DFT (PBEsol) predicts that scandium substituting for tin (Sc_Sn) in tetragonal rutile SnO2 (charge state -1) has a nearest-neighbor Sc–O distance (6 O atoms) of 2.10 Å and a spring constant along the Sc–O axis for each of the 6 nearest O atoms of 3.8 eV/Å². r2SCAN meta-GGA predicts that scandium substituting for indium (Sc_In) in GaInZnO4 (#160) (ordered structure, neutral charge state) has a nearest-neighbor Sc–O distance (6 O atoms) of 2.15 Å and a spring constant along the Sc–O axis for each of the 6 nearest O atoms of 2.8 eV/Å².